Crystal, Symmetry, Case, Method, Remark, Result
zinc-blende boron nitride, -, "H interstitial defect complexed with a H interstitial defect (H_i–H_i), charge +1, spin 1/2, about C3v symmetry, nucleus: N with 4 B at 1.51 to 1.57 Å, 3.07 Å from the atom with the most spin, mean of 3 alike", DD-PBE0 on HSE06 geometries, "this charge is never the stable one; the sign means little, as η is near 1", quadrupole coupling eQVzz/h of ¹⁴N 0.11 MHz
aluminium nitride, -, "Si substitutional on Al complexed with a Hf substitutional on Al (Si_Al–Hf_Al), charge -1, spin 1/2, about Cs symmetry, nucleus: N with 1 Si at 1.87 Å and 3 Al at 1.90 to 1.92 Å, 3.95 Å from the atom with the most spin, mean of 2 alike", r²SCAN on HSE06 geometries, -, quadrupole coupling eQVzz/h of ¹⁴N 1.03 MHz; net spin on the atom (in its Voronoi cell) 0.025 electrons
wurtzite GaN, P63mc, "interstitial Ru, charge +1, spin 1/2, about Cs symmetry, nucleus: N with 4 Ga at 1.92 to 2.03 Å and 1 Ru at 2.50 Å, 2.5 Å from the atom with the most spin", r²SCAN on HSE06 geometries, "this charge is never the stable one; the sign means little, as η is near 1", quadrupole coupling eQVzz/h of ¹⁴N -0.35 MHz